First-principles data

- PdAu7 (Fm-3m), Ni substituting for Pd, 1 in 4: PBEsol substitutional energy 0.8 eV